Computed values

Task: estimate the DD-PBE0 result for V_O in amorphous In-Ga-Zn-O (In:Ga:Zn = 2:3:1 at. ratio) (174-atom sample no. 6, Fermi level at the conduction band minimum, against ½O2) (remark: a learned potential made the glass; not checked against measurements; a lower path may be missing).
Answer: E_form,min + E_mig (long-range), charge +2 4.79 eV